Calculated properties

compound, space group, theory, computed least direct gap by G0W0 with spin-orbit coupling [eV], computed excess of the least direct gap over the band gap by G0W0 with spin-orbit coupling [eV]
cubic Th3P4-type Ti3N4, -, G0W0 from r²SCAN, 0.95, 0.00
O7 P2 Sn1, P21/c, G0W0 from r²SCAN (with r²SCAN's spin-orbit coupling added), 7.88, 0.00
O5 V2, Pmmn, G0W0 from r²SCAN, 4.32, 0.36
Bi1 O6 Sc1 Sr2, P21/c, G0W0 from r²SCAN (with r²SCAN's spin-orbit coupling added), 4.36, 0.05
Th3GeO8, P4/nbm, G0W0 from r²SCAN (with r²SCAN's spin-orbit coupling added), 6.85, 0.00
Al1 Ga1 O3, Pna21, G0W0 from r²SCAN (with r²SCAN's spin-orbit coupling added), 6.35, 0.00
La1 N1 O5 Ta2, P21, G0W0 from r²SCAN (with r²SCAN's spin-orbit coupling added), 4.11, 0.14
ordered Cs2SnBr1.5Cl4.5, Cm, G0W0 from r²SCAN (with r²SCAN's spin-orbit coupling added), 4.78, 0.00
Ti3SnO8, P-4m2, G0W0 from r²SCAN (with r²SCAN's spin-orbit coupling added), 4.17, 0.22
ordered Mg0.5Zn0.5Se, P-4m2, G0W0 from r²SCAN (with r²SCAN's spin-orbit coupling added), 3.46, 0.00
Br2 Cl1 I3 Nb1 Tl1, P1, G0W0 from r²SCAN (with r²SCAN's spin-orbit coupling added), 1.93, 0.00
ordered CdTe0.8S0.2, R3m, G0W0 from r²SCAN (with r²SCAN's spin-orbit coupling added), 1.15, 0.00
F3 In1, R-3c, G0W0 from r²SCAN (with r²SCAN's spin-orbit coupling added), 8.58, 0.03
chalcopyrite In0.5Ga0.5P, -, G0W0 from r²SCAN (with r²SCAN's spin-orbit coupling added), 2.06, 0.00
ordered Zn6Ga0.5Al1.5Sb4Te5, P1, G0W0 from r²SCAN (with r²SCAN's spin-orbit coupling added), 1.78, 0.07
MgZn2O3, R3m, G0W0 from r²SCAN (with r²SCAN's spin-orbit coupling added), 3.64, 0.00